{"compound": "interstitial N near the interface of SiO2 on Si3N4", "system": "1.2 Å into the amorphous SiO2 from interface 1, bonded to 1 N at charge +3, bonded to 3 Si at charge -3", "method": "TASK", "remark": "one site in one model; includes a wider rearrangement of the stack; the defect moves or rebonds away from this site; not converged with the cell's size; its depth differs with its charge; the same calculation in HSE06 missed its lab check", "transition level above valence band of amorphous Si3N4 (-1/-3) [eV]": 2.14}
{"compound": "H interstitial near the amorphous Al₂O₃/amorphous Si₃N₄ interface", "system": "d = 4.0 Å from interface 2 into a-Si₃N₄, bonding: 1 N (q = +1), 1 N (q = -1)", "method": "HSE06", "remark": "one site in one model; one charge is only metastable; the H stays a proton, with its electrons on the stack's own atoms; this method missed its lab check", "transition level above valence band of amorphous Si3N4 (+1/0) [eV]": 5.24, "transition level below conduction band of amorphous Si3N4 (+1/0) [eV]": -0.80, "transition level above valence band of amorphous Al2O3 (+1/0) [eV]": 7.37, "transition level below conduction band of amorphous Al2O3 (+1/0) [eV]": -1.93}